When O loss from CH3NC(CH3)(O)NCH3* to give Me-amd* + O* on the Ru(10-15) facet (Me-amd: N,N'-dimethylacetamidinate) is calculated with optB88-vdW//rev-vdW-DF2 (remark: not checked against measurements), the reaction energy (each species adsorbed separately) is -1.44 eV.

When the aqueous cleavage of the Sn-O bond of Sn(OH)3-OIn(OH)2(H2O) (a cluster model of an oxide of In, Ga, Zn or Sn, such as IGZO or ITO) by water (microsolvated by 3 additional waters, hydrolysis in pure water) is calculated with r2SCAN-D4/SMD//B3LYP-D4 (remark: this method missed its lab check; includes the metal's uptake of water; the metal may hold too few waters; forms with a further bridge, which can be much lower, were left out), the Gibbs energy of the reactant complex relative to the separated reactants (25 °C) is -107.4 kJ/mol, the Gibbs energy of the transition state relative to the separated reactants (Sn-O breaks, 25 °C) is -58.2 kJ/mol and the Gibbs energy of the product complex relative to the separated reactants (25 °C) is -62.2 kJ/mol.

We ran B2GP-PLYP-D3(BJ)//ωB97X-D3(BJ) on the electron-attachment-induced cleavage of vapor-phase MoF4(OH) into neutral MoF3(OH) and the atomic fluorine anion (remark: not checked against measurements) and found that its thermochemical threshold energy at 0 K is 0.98 eV.

When a selenium-on-oxygen substitution in ZnGaInO4 (P2/m, No. 10) (cation-ordered structure, O site coordinated by 2 Ga + 2 Zn, average distance 2.03 Å, total magnetic moment 1 μB for q = +1 and 0 μB for q = 0, metastable configuration for q = 0) is calculated with DD-r2SCAN (remark: one charge is never the lowest (negative U)), the transition level above valence band (+1/0) is 1.72 eV and the transition level below conduction band (+1/0) is 2.36 eV.